Simulation summary

Formula; Symmetry; System; Method; Remark; Result
Σ75 (7-51)[11-2] symmetric tilt grain boundary in diamond-cubic Ge; -; -; DFT-PBEsol; not checked against measurements; work of separation 1.88 J/m²
monoclinic (P21/c) ZrO2 with La on 6.25% of the cation sites, Y on 6.25% of the cation sites and compensating vacancies on 3.12% of the O sites; -; stress-free, one quasi-random Zr28La2Y2O62 cell; hybrid DFT (HSE06); -; "mean static permittivity (at fixed strain) 20.0; lowest principal static permittivity (at fixed strain) 17.4; middle principal static permittivity (at fixed strain) 20.5; highest principal static permittivity (at fixed strain) 22.1"
amorphous HfO₂ bearing 6.7 fluorine atoms per square nanometer; -; "O atom (in ClMoO2; bonded to Mo, and to Hf of the surface; one of 2 alike) of reacted MoO2Cl2 (split into ClMoO2 (on Hf and O) and Cl (on Hf)), coverage 0.84 per nm²"; HSE06 ΔSCF on r2SCAN+rVV10 geometries; "not checked against measurements; one small patch, and a learned potential made the glass; the surface is metastable, as it has a lower form; other products may be lower"; core-level O 1s binding-energy shift (relative to O bonded to Mo in gaseous MoO2Cl2) -1.27 eV
reactant complex of the gas-phase oxidative addition Ir(acac)(CO) + N2H4 → Ir(acac)(NH2)2(CO); -; "singlet; acac: acetylacetonate"; PBE0-D3(BJ)//ωB97X-D3(BJ); not checked against measurements; enthalpy at 298 K relative to the separated reactants -210.4 kJ/mol
aluminum on the gallium site with added fluorine near the interface of a-Al₂O₃ on a-InGaZnO₄; -; 6.3 Å into the amorphous InGaZnO4 from interface 1; hybrid DFT (HSE06); "one site in one model; this method missed its lab check"; isotropic O-17 hyperfine coupling of the atom with the most spin (charge state 0) -49.2 MHz
amorphous SiO2 with 2.1 OSiMe3 and 2.1 OH per nm²; -; etch step (*O)3Si(OSi(CH3)3) + HCl(g) → (*O)2SiCl(OSi(CH3)3) + *OH (HCl breaking the Si-O back bond), at the Si that starts bonded to O at 1.59, O at 1.61, O at 1.65 and O at 1.65 Å, whose 1.65 Å bond breaks, 1.45 nm² cell; r2SCAN+rVV10; "one patch of a glass that a learned potential made; one site of one small amorphous model"; "highest occupied level of the slab (before the step, relative to vacuum) -7.00 eV; lowest unoccupied level of the slab (before the step, relative to vacuum) -1.40 eV; change in the cell's outward dipole (at the transition state, from the surface before the step) -0.18 e Å"
wurtzite AlN with Gd on 8.33% of the cation sites; -; (0001) film at +3% biaxial strain, one quasi-random Al44Gd4N48 cell; DFT (LDA); not checked against measurements; "lattice constant a 3.246 Å; lattice constant c 4.879 Å"
cubic C (carbon); Fd3̄m; F(C), net spin 0 μB at charge +1 and 1 μB at charge 0; DFT (r2SCAN); this method missed its lab check; "transition level above valence band (+1/0) 0.84 eV; transition level below conduction band (+1/0) 3.52 eV"
first transition state in the aqueous cleavage of the Si-O bond of Si(OH)3-OHf(OH)3 (a cluster model of a silicate of Hf) by HF with H3O⁺; -; "3 further explicit waters, etchant at 1 mol/L, its parts already together, associative path; at this point: Si-F forms and H transfer"; B3LYP-D4/C-PCM; a structure keeps a stray imaginary mode; "Si-O distance (bond to the leaving group) 1.628 Å; magnitude of the imaginary frequency 170 cm-1; Si-F distance (forming bond) 2.129 Å; angle between the forming bond and the bond to the leaving group 85 degrees"
YF₃(010) facet; -; reaction Y(CH3)3* → Y vacancy + Y(CH3)3(g) at a top Y atom (originally bonded to 8 F), 1.66 nm² cell; HSE06-D3(BJ)//r2SCAN+rVV10; not checked against measurements; desorption energy of the etch product 4.62 eV
gaseous TeF4; -; name: tellurium tetrafluoride; ωB97M-V//ωB97X-D3(BJ); -; "change in the cation's energy on relaxing from the neutral's geometry -0.52 eV; change in the anion's energy on relaxing from the neutral's geometry -1.19 eV"
bare Cu(111) slab; -; C atom (bonded to H and 2 N) of intact adsorbed imidazole, coverage 1.14 per nm²; r2SCAN on r2SCAN+rVV10 geometries; -; "Bader charge of C (ground state) 1.04 e; Bader charge of C (with the core hole, counting its charge) -0.26 e; adsorbate's gain of Bader electrons with the core hole (which overstates the charge transfer) 0.75"
benzotriazole adsorbed on fluorinated α-Al2O3(0001), with 15.3 bridging F per nm²; -; coverage 0.73 per nm², intact; r2SCAN+rVV10; not checked against measurements; adsorption energy (negative if bound) -0.55 eV
scandium–iridium neutral-atom pair in isolation; -; lowest electronic state found, relative to the separate atoms; scalar-relativistic r2SCAN; "not checked against measurements; lacks spin-orbit coupling, which matters here"; "interaction energy (1.6 Å apart) -0.724 eV; interaction energy (1.8 Å apart) -4.868 eV"
gas-phase reaction Si(CH3)3(OCH3) + cyclo[NHSiH2NHSiH2] → Si(CH3)3(cyclo[NSiH2NHSiH2]) + CH3OH; -; "second reactant: a molecular model of a silazane ring of two Si; surface modeled: silicon nitride"; PW6B95-D3(BJ)//ωB97X-D3(BJ); "not checked against measurements; a structure keeps a stray imaginary mode"; activation enthalpy at 298 K (from separated reactants, singlet path) 144.2 kJ/mol
MnP-type NiSi(010) / CsCl-type RhAl(110) junction; -; listed from the bottom up, matched at 4:9 surface cells, strained by up to 2.1%, each crystal's close-packed rows turned from the last one's by 9°; r2SCAN + Landauer transport; "this method missed its lab check on sharp joins of pure metals; an idealized interface"; "specific resistance 2.48 fΩ m²; mean electron reflection probability (incident from the lower NiSi) 61.0 %; mean electron reflection probability (incident from the upper RhAl) 45.8 %; Landauer conductance per area 0.2149 ×10¹⁵ S/m²"
amorphous sp²-bonded BN; -; reaction B-N + HF → B-F + H-N of one molecule with one B-N bond, at one 1.42 Å bond picked as typical, with the attacked B bonded to 3 N, and the leaving N to 3 B at angles of 102° and 115° to the bond, before the molecule comes; r2SCAN+rVV10; the glass is a bond-switching model; "Bader charge of the attacked B 2.28 e; Bader charge of the leaving N -2.28 e"
cubic In₃AlAs₄; P4̄3m; Mg(In), an ordered alloy; hybrid DFT (HSE06); not checked against measurements; "highest stable charge 0.00 e; lowest stable charge -1 e"
gas-phase DEA reaction RuH₂Cl₂ + e⁻ → RuH₂Cl⁻ + Cl; -; -; B2GP-PLYP-D3(BJ)//ωB97X-D3(BJ); not checked against measurements; thermochemical threshold energy at 0 K 1.43 eV
Pca2₁ ZrO₂ with 6.25% Al on cation sites, compensated by vacancies on 1.56% of O sites; -; clamped to the polar phase's (001) plane at 0% biaxial strain, in its own lowest orientation, one quasi-random Zr30Al2O63 cell; DFT (LDA); not checked against measurements; "shortest edge of the pseudocubic cell 5.000 Å; middle edge of the pseudocubic cell 5.018 Å; longest edge of the pseudocubic cell 5.190 Å"
[FeF₃(H₂O)₂]− in water; -; trigonal bipyramidal, quintet; ωB97M-V/SMD//B3LYP-D4 with no outer waters; -; "HOMO energy -7.552 eV; LUMO energy (may be a diffuse state) 0.778 eV; continuum solvation energy -356.9 kJ/mol; dipole moment (about the center of mass) 5.04 D"
the reaction Zn(C2H5)* + H* → Zn* + C2H6* on Ru(0001) precovered with 11.8 O per nm²; -; 1.02 nm² cell; RPBE//rev-vdW-DF2; "the barrier may be too low, as DFT didn't follow the whole path; DFT didn't follow the whole path"; "activation barrier from the separately adsorbed reactants 1.58 eV; reverse activation barrier from the separately adsorbed products 1.45 eV"
bare TiN(100); -; "reaction [C6H5N]H* + Hf(NMe2)4 → [C6H5N]Hf(NMe2)3* + HNMe2 (Hf(NMe2)4 = tetrakis(dimethylamido)hafnium) at a full inhibitor layer of aniline (bound by aniline → C6H6N* + ½ H2; 4.5 per nm²), less one molecule per cell,, 1.78 nm² cell, gas at 10 Pa"; transition-state theory on rev-vdW-DF2//r2SCAN+rVV10; "not checked against measurements; from a constrained structure, not a true saddle; with estimated vibrations"; "Arrhenius activation energy of the reaction from the adsorbed state (250 °C) 1.50 eV; log10 of the rate constant of the reaction from the adsorbed state in s⁻¹ (250 °C) -6.6; log10 of the reverse rate constant in s⁻¹ (250 °C) 13.0; log10 of the reaction probability per collision (250 °C) -21.2"
hexagonal Ti₂AlC; P6₃/mmc; V(Al)⁰; optB86b-vdW on r2SCAN geometries; not checked against measurements; formation energy (against bulk Al) 3.00 eV
fluorine–molybdenum neutral-atom pair in isolation; -; lowest electronic state found; scalar-relativistic r2SCAN; -; "highest occupied orbital energy (1.1 Å apart) -3.88 eV; highest occupied orbital energy (1.2 Å apart) -4.01 eV; highest occupied orbital energy (1.3 Å apart) -4.12 eV; highest occupied orbital energy (1.4 Å apart) -3.47 eV; highest occupied orbital energy (1.5 Å apart) -3.83 eV; highest occupied orbital energy (1.6 Å apart) -4.21 eV"
AlH₃* → AlH₂* + H* on the Al-terminated RuAl(100) surface; -; -; harmonic transition-state theory on r2SCAN+rVV10//rev-vdW-DF2; the same calculation in rev-vdW-DF2 missed its lab check on barriers; "log10 of the forward rate constant in s⁻¹ (200 °C) 2.2; log10 of the forward rate constant in s⁻¹ (300 °C) 4.1; log10 of the forward rate constant in s⁻¹ (400 °C) 5.5; log10 of the backward rate constant in s⁻¹ (300 °C, per site at unit coverages) 9.4; log10 of the reaction probability per collision from the gas (300 °C) 0.0"
gas-phase dissociative ionization e⁻ + Se(SiMe3)F → SeF⁺ + SiMe3 + 2 e⁻; -; -; PBE0-D3(BJ)//ωB97X-D3(BJ); not checked against measurements; thermochemical threshold energy at 0 K 13.07 eV
gaseous Ru(dmpd)2; -; name: bis(2,4-dimethylpentadienyl)ruthenium; binary-encounter-Bethe (BEB) theory on Hartree-Fock orbitals with an ωB97M-V threshold; "not checked against measurements; Hartree-Fock's electronic state may differ from DFT's"; "electron-impact ionization rate coefficient (Maxwellian electrons, kT = 2 eV) 1.8e-15 m³/s; electron-impact ionization rate coefficient (Maxwellian electrons, kT = 3 eV) 1.1e-14 m³/s; electron-impact ionization rate coefficient (Maxwellian electrons, kT = 5 eV) 5.9e-14 m³/s; electron-impact ionization rate coefficient (Maxwellian electrons, kT = 10 eV) 2.8e-13 m³/s"
CH adsorbed on Mo(321); -; 1.11 nm² cell; r2SCAN+rVV10//rev-vdW-DF2; -; "mean formation energy per adsorbate (0.9 per nm², against CH4(g) and H2(g)) 0.45 eV; mean formation energy per adsorbate (3.6 per nm², against CH4(g) and H2(g)) 0.37 eV; mean formation energy per adsorbate (5.4 per nm², against CH4(g) and H2(g)) 0.36 eV; mean formation energy per adsorbate (7.2 per nm², against CH4(g) and H2(g)) 0.44 eV"
amorphous Ga-Zn oxide (Ga:Zn = 1:1); -; "H atom (neighbours Zn at 2.08 Å (which has 3 O); nearest O at 2.37 and 2.62 Å; H at 0.764 Å) at an O vacancy holding two H (charge +1; as H2; the missing O was bonded to 2 Ga and 2 Zn; nearest metals Ga at 1.9 Å, Zn at 2.4 Å, Zn at 3.0 Å, Zn at 3.0 Å and Ga at 3.1 Å)"; HSE06 on r2SCAN geometries; "a learned potential made the glass; this form is never the stable one in HSE06"; net s spin on the atom (in its PAW sphere) 0.013 electrons
gas-phase reaction CuCl + N₂H₄ → Cu(NH₂NH) + HCl; -; -; collision-limit rate theory on ωB97M-V//ωB97X-D3(BJ); "this method missed its lab check on rates; no saddle was found, and the real rate may be far lower; the pair may be trapped as a complex"; "log10 of an upper bound on the rate constant in cm³ molecule⁻¹ s⁻¹ (100 °C, high-pressure limit) -29.9; log10 of an upper bound on the rate constant in cm³ molecule⁻¹ s⁻¹ (200 °C, high-pressure limit) -25.4; log10 of an upper bound on the rate constant in cm³ molecule⁻¹ s⁻¹ (300 °C, high-pressure limit) -22.5; log10 of an upper bound on the rate constant in cm³ molecule⁻¹ s⁻¹ (400 °C, high-pressure limit) -20.4"
the gas-phase reaction La(OEt)3 + H2O → La(OH)(OEt)2 + EtOH; -; -; PBE0-D3(BJ); -; "magnitude of the transition state's imaginary frequency 736 cm-1; O-H distance in the transition state (breaking bond) 1.209 Å; La-O distance in the transition state (breaking bond) 2.411 Å; O-H distance in the transition state (forming bond) 1.210 Å; La-O distance in the transition state (forming bond) 2.449 Å"